Crystal	Space group	Method	Computed band gap [eV]	observed
Al2O3	R-3	PBE0@PBE	8.5	Al2O3 (α (sapphire), R-3c): band gap = 8.8 eV
InGaAlAs3	Imm2	HSE06@PBE	0.9	-